Compound; Symmetry; Theory; Density of states within about 0.4 eV of the Fermi level [states/eV per atom]
InZr2N3; C2/m; r2SCAN+SOC; 0.206
Ti4CuAgAl6; C2/m; HSE06; 0.338